{"formula": "monoclinic HfO2(001) on amorphous SiO2", "case": "interstitial H (charge +1; 1.7 Å into the amorphous SiO2 from the interface; nearest its centre are H at 0.0 Å, O at 1.0 Å and O at 1.8 Å) in a stack", "xc": "PBEsol on HSE06 geometries", "remark": "atoms' shifts narrowly missed their lab check; one small model of the interface", "initial-state O 1s binding-energy shift caused by the defect (one atom 1.0 Å from the defect's centre) [eV]": 2.29, "initial-state O 1s binding-energy shift caused by the defect (one atom 1.8 Å from the defect's centre) [eV]": 0.98, "initial-state Si 2p binding-energy shift caused by the defect (one atom 2.3 Å from the defect's centre) [eV]": 0.99, "initial-state O 1s binding-energy shift caused by the defect (one atom 2.5 Å from the defect's centre) [eV]": 0.52, "initial-state Si 2p binding-energy shift caused by the defect (one atom 2.7 Å from the defect's centre, the lower in value of 2 sorts there) [eV]": 0.54, "initial-state Si 2p binding-energy shift caused by the defect (one atom 2.7 Å from the defect's centre, the higher in value of 2 sorts there) [eV]": 0.60}
{"formula": "amorphous InGaZnO4 capped with amorphous HfO2", "case": "O vacancy with added 2 H (charge +4; 5.3 Å into the amorphous HfO2 from the interface; nearest its centre are O at 2.0 Å, Hf at 2.2 Å and H at 2.3 Å) in a stack", "xc": "PBEsol on HSE06 geometries", "remark": "atoms' shifts narrowly missed their lab check; one small model of the interface; includes a wider rearrangement of the stack; the passivant doesn't stay bonded at the defect", "initial-state O 1s binding-energy shift caused by the defect (one atom 2.0 Å from the defect's centre) [eV]": 0.77, "initial-state Hf 4f binding-energy shift caused by the defect (one atom 2.2 Å from the defect's centre) [eV]": 0.68, "initial-state O 1s binding-energy shift caused by the defect (one atom 2.3 Å from the defect's centre) [eV]": 1.35, "initial-state Hf 4f binding-energy shift caused by the defect (one atom 2.3 Å from the defect's centre) [eV]": 0.23, "initial-state O 1s binding-energy shift caused by the defect (one atom 2.4 Å from the defect's centre) [eV]": 0.68, "initial-state O 1s binding-energy shift caused by the defect (one atom 2.6 Å from the defect's centre) [eV]": 1.38}